Formula  Space group  Case  Theory  Remark  Result  lab value
orthorhombic As2Se3(100) slab  #62  -  r2SCAN+D4  -  E_vac − E_VBM 5.28 eV  -
monoclinic ZrWS5  #7  -  r2SCAN+rVV10  -  volume 20.2 Å^3/atom  -
tetragonal FeSbO4  #113  -  r2SCAN+U  -  calculated direct band gap 2.44 eV  -
monoclinic MoSbO5  #9  -  r2SCAN+rVV10  -  calculated direct band gap 1.74 eV  -
triclinic Mn2Te2Se  #2  -  r2SCAN+rVV10  -  largest local moment 4.04 μ_B; net magnetization 0.00 T; unsigned degree of spin polarisation at EF 0.00 %; energy by which FM order is favored over the best competing order -9 meV per magnetic atom  -
orthorhombic B2O3  #36  -  r2SCAN meta-GGA  -  shear modulus 166 GPa; Young's modulus of elasticity 370 GPa  B2O3 (amorphous): shear modulus 6.8 GPa (glass, listed for glass transition range), Young's modulus 17 GPa
CaCuNiTe3  P1  -  r2SCAN meta-GGA  the magnetic order is undecided  magnetic moment 0.05 μB/atom  -
Cs2Ag4CdFe6F26  C2/m  -  r2SCAN meta-GGA  -  crystal density 4.56 g/cc; energy above the convex hull of competing phases 11 meV/atom; atomisation energy per atom 4.04 eV/atom  -
B20 MnSi(100) slab  #198  -  r2SCAN meta-GGA  -  WF 4.38 eV  -
cubic V6MnSn  #200  double counting: fixed, bands: r2scan, kelvin: 600  r2SCAN+DMFT at 600 K with a fixed double counting  -  minimum of the magnetic-ion character at the VBM and at the CBM (DMFT, 0 if gapless or if the gap is set by a wide band) 0.00 %  -
rhombohedral Be8SiB4  #160  -  r2SCAN meta-GGA  -  magnetic moment 0.00 μB/atom  -
triclinic Bi2CuInO6  #1  -  r2SCAN+rVV10  -  volume 13.3 Å^3/atom  -
CoPd  P4/mmm  u: 6.3, double counting: fixed, kelvin: 600  PBEsol+DMFT at 600 K with U = 6.3 eV and a fixed double counting, paramagnetic  -  energy gap from paramagnetic DMFT 0.0 eV; DMFT long-time local moment along one axis in the paramagnetic state, maximum over sites 1.80 μ_B; largest DMFT instantaneous on-site magnetic moment (z component) 1.96 μ_B  Pd0.5Co0.5 (alloy): band gap 0 eV (metallic, no gap)
monoclinic PbCrO4(120) slab  #14  no spin  r2SCAN+rVV10  -  E_surf 0.43 J/m^2  -
monoclinic Ba2SrFeN3  #11  -  r2SCAN meta-GGA  -  largest local moment 1.59 μ_B; net magnetization 0.00 T; energy by which FM order is favored over the best competing order -58 meV per magnetic atom  -
rhombohedral MgCdTeSe  #160  -  AFQMC on cohesion (against r2SCAN+rVV10)  -  cohesive energy correction ΔE_coh from AFQMC -0.14 eV/atom  -
tetragonal Ag2CdAt4  #121  -  r2SCAN+rVV10  -  shear modulus 5 GPa; Young's modulus of elasticity 14 GPa  -
Cr2P  Pnnm  -  r2SCAN meta-GGA  -  calculated energy band gap 0.00 eV  -
Cu2Be2O5  C2  -  r2SCAN meta-GGA  the magnetic order is undecided  magnetic moment 0.16 μB/atom  -
monoclinic MnWO4  #8  -  BEEF-vdW  -  E_form -1.96 eV/atom  MnWO4 (monoclinic, P2/c): formation enthalpy -1305.8 kJ/mol (298 K)
monoclinic Bi2TaO5  #14  -  r2SCAN+rVV10  -  E_form -2.03 eV/atom  -
monoclinic IrPtSnSiSb  #4  -  r2SCAN+rVV10  -  E_form -0.54 eV/atom  -
ZrMnFe  Imma  double counting: fixed, kelvin: 600  PBEsol+DMFT at 600 K with a fixed double counting, paramagnetic  -  energy gap from paramagnetic DMFT 0.0 eV; DMFT quasiparticle mass enhancement m*/mb 2.80; Sommerfeld coefficient γ per formula unit from DMFT 47.0 mJ/(mol K²); long-time local moment from DMFT 1.80 μ_B; DMFT instantaneous local magnetic moment 2.64 μ_B  -
TaN2  P-6m2  -  r2SCAN meta-GGA  -  volume 10.5 Å^3/atom  -
monoclinic AlCrO3(PO4)  #14  no spin  r2SCAN+rVV10  -  crystal density 2.79 g/cc; atomisation energy per atom 5.44 eV/atom  -
8H-SiC(11-21) slab  -  -  r2SCAN meta-GGA  may be polar  E_surf 3.39 J/m^2  SiC (phase not stated): mean surface energy 2.8 J/m² (ceramic)
hexagonal CrRu3(10-12) slab  #194  -  r2SCAN meta-GGA  -  WF 4.26 eV  -
rhombohedral Hf11N12(01-12) slab  #166  -  r2SCAN meta-GGA  -  E_surf 2.29 J/m^2  -
triclinic La2(Te2O5)(SO3)(SO4)  #1  -  r2SCAN+rVV10  -  volume 14.8 Å^3/atom  -
PdGa2S4  Cmmm  no spin  r2SCAN+rVV10  -  volume 19.0 Å^3/atom  -
SiTe3  P21/c  -  r2SCAN+rVV10  -  crystal density 4.91 g/cc; energy above the convex hull of competing phases 18 meV/atom; atomisation energy per atom 3.13 eV/atom  -
triclinic NiSi2Se5F  #2  -  r2SCAN+rVV10  -  volume 24.8 Å^3/atom  -